Simulation summary

Nb2WTiC4 in Cm was studied in PET-OMat-S (machine-learned potential), where its lowest optical phonon at the zone centre (negative if imaginary) equals 129.4 cm⁻¹.

intermetallic Cd<sub>7</sub>Sn in Fm-3m, #225 was studied in r2SCAN, where its lowest optical phonon at the zone centre (negative if imaginary) equals 38.01 cm⁻¹.

the strontium zirconium lead oxide SrZrPb<sub>2</sub>O<sub>7</sub> in C2, #5 was studied in r2SCAN, where its lowest optical phonon at the zone centre (negative if imaginary) equals 57.81 cm⁻¹.

Within r2SCAN, chalcopyrite copper aluminum diselenide is found to have a lowest optical phonon at the zone centre (negative if imaginary) of 64.50 cm⁻¹, a mean lattice thermal conductivity at 300 K of 5.851 W/(m K), a lattice thermal conductivity across the c axis at 300 K of 5.709 W/(m K) and a mean lattice thermal conductivity at 300 K with a single isotope of each element of 5.903 W/(m K).

B<sub>3</sub>N<sub>2</sub>As in C222, #21 was studied in GFN1-xTB (tight binding), where its lowest optical phonon at the zone centre (negative if imaginary) equals 243.5 cm⁻¹.

Within r2SCAN+D3(BJ)-ATM, MgB<sub>2</sub>C<sub>2</sub> in Pnnm, #58 (sheared by +1.8% between the [010] and [001] axes) is found to have a lowest optical phonon at the zone centre (negative if imaginary) of 153.7 cm⁻¹, a mean electronic relative permittivity of 7.712 and a long-wavelength refractive index (mean over directions) of 2.777.

Within PBEsol, intermetallic Ti<sub>2</sub>GaAl<sub>3</sub> in Cmmm, #65 is found to have a lowest optical phonon at the zone centre (negative if imaginary) of 162.4 cm⁻¹, an electron-phonon coupling constant λ of 0.211 and an electrons' mean free path at 300 K of 10.15 nm.

the lanthanum osmium hydride LaOsH<sub>6</sub> in R-3m, #166 was studied in PBEsol, where its lowest optical phonon at the zone centre (negative if imaginary) equals -995.0 cm⁻¹.

calcite (calcium carbonate) was studied in PBEsol, where its lowest optical phonon at the zone centre (negative if imaginary) equals 99.71 cm⁻¹, its mean lattice thermal conductivity at 300 K equals 2.870 W/(m K), its lattice thermal conductivity across the c axis at 300 K equals 2.875 W/(m K), its lattice thermal conductivity along the c axis at 300 K equals 2.860 W/(m K) and its mean lattice thermal conductivity at 300 K with a single isotope of each element equals 2.879 W/(m K). In the lab, it shows a thermal conductivity of 3.57 W/(m K) (calcite, polycrystal, 298 K, average over crystal orientations), a thermal conductivity of 4.64 W/(m K) (in the basal plane, 273 K) and a thermal conductivity of 5.5 W/(m K) (calcite, along c, 273 K).

AuSbF<sub>6</sub> in R-3, #148 was studied in BLYP, where its lowest optical phonon at the zone centre (negative if imaginary) equals 61.24 cm⁻¹.

Within MACE-MPA-0 (machine-learned potential), LiInO<sub>2</sub> (lithium indium oxide) in I-42d, #122 is found to have a lowest optical phonon at the zone centre (negative if imaginary) of 120.8 cm⁻¹.

intermetallic CaCdAgIn in F-43m, #216 was studied in HSE06, where its lowest optical phonon at the zone centre (negative if imaginary) equals 72.59 cm⁻¹.

VSeCl in C2/m, #12 (lattice fixed to that of VSCl) was studied in rVV10, where its lowest optical phonon at the zone centre (negative if imaginary) equals 94.55 cm⁻¹.

the magnesium beryllium zinc sulfide MgBe<sub>2</sub>ZnS<sub>4</sub> in P-42m, #111 (+2% biaxial strain parallel to (001)) was studied in SevenNet-0 (machine-learned potential), where its lowest optical phonon at the zone centre (negative if imaginary) equals 109.2 cm⁻¹.

intermetallic HfZrMoGa in P4mm, #99 was studied in PBEsol, where its lowest optical phonon at the zone centre (negative if imaginary) equals 107.4 cm⁻¹, its resistivity from phonons at 300 K (in the basal plane) equals 21.66 μΩ cm, its resistivity from phonons at 300 K (along c) equals 41.65 μΩ cm, its electron-phonon coupling constant λ equals 0.428 and its electrons' mean free path at 300 K equals 5.739 nm.

the tantalum vanadium carbide TaV<sub>3</sub>C<sub>4</sub> in Pm-3m, #221 was studied in PBEsol, where its lowest optical phonon at the zone centre (negative if imaginary) equals 192.1 cm⁻¹.